Computed values

When YZrGe [P4/nmm] is calculated with r2SCAN+rVV10, the rigidity modulus is 49 GPa and the E is 124 GPa.

When La2C2Te [C2/c] is calculated with r2SCAN+rVV10, the rigidity modulus is 29 GPa and the E is 77 GPa.